DFT results

Formula, Symmetry, Case, Theory, Remark, Marcus barrier height for electron trapping at the defect with charge -1 [eV]
monoclinic HfO2, "P2_1/c, No. 14", "substitutional copper on the hafnium site, net magnetization 2 μB (q = -1), 1 μB (q = -2), metastable geometry for q = -1", HSE06, "from an extrapolated curve; such barriers missed their lab check, and real ones can be far lower", 1.83